revPBE gives ordered In0.2Ga0.4Al0.4As (I-4m2) a cell volume per atom of 25.7 Å^3/atom.